Calculated properties

Zr2TiSe6 (P-31m)
functional: rev-vdW-DF2
calculated band gap Eg: 0.0 eV

YbCuSb2 (P4/nmm)
functional: HISS
calculated band gap Eg: 0.0 eV